Simulation summary

PrMg [Pm-3m] / r2SCAN meta-GGA / interband ε2 at 0.5 eV: 25 / interband ε2 at 0.75 eV: 29 / interband ε2 at 1 eV: 29 / interband ε2 at 1.25 eV: 31 / interband ε2 at 1.5 eV: 29 / interband ε2 at 2 eV: 23
orthorhombic RbSi2O4(OH) [Pna21] / r2SCAN meta-GGA / average volume of rubidium atoms by Bader partitioning: 27.3 Å³ / average volume of hydrogen atoms by Bader partitioning: 1.2 Å³ / average volume of silicon atoms by Bader partitioning: 2.8 Å³ / average volume of oxygen atoms by Bader partitioning: 18.5 Å³
monoclinic La4SnAs2Se [P2/m] / r²SCAN+rVV10 / bare conduction-electron plasma energy Ep: 1.75 eV / lowest principal unscreened plasma frequency: 1.40 eV / lowest plasmon energy: 12.22 eV / solar absorptance of an opaque sample: 64 % / fraction of daylight transmitted by a 10-nm-thick film: 46 % / hyperbolic window width: 0.00 eV
monoclinic Sn3Br5F [C2/m] / r²SCAN+rVV10 / average volume of tin atoms by Bader partitioning: 23.7 Å³ / average volume of bromine atoms by Bader partitioning: 38.6 Å³ / average volume of fluorine atoms by Bader partitioning: 18.5 Å³
Na2SiP2 [Ibam] / r2SCAN meta-GGA / calculated direct band gap: 1.55 eV
monoclinic Rb3CeSb2Te6 [C2/m] / r²SCAN+rVV10 / formation energy per atom: -0.95 eV per atom
Sr6Bi2O11 [P1] / r2SCAN meta-GGA / mean Bader charge on strontium atoms: 1.61 e / mean Bader charge on bismuth atoms: 2.47 e / mean Bader charge on oxygen atoms: -1.33 e
monoclinic TiPt6Zn5 [C2/m] / r2SCAN meta-GGA / volume: 14.4 Å³ per atom